Simulation summary

1. tetragonal perovskite BTO, oxygen vacancy diffusion, ion charge: -2, path: the easiest that leads in all three directions: r²SCAN on a learned potential's paths activation energy for migration in all three dimensions 0.74 eV
2. orthorhombic TiSn3O8 [No. 71], oxygen vacancy diffusion, ion charge: -2, path: the easiest that leads in all three directions: r²SCAN on a learned potential's paths activation energy for migration in all three dimensions 1.49 eV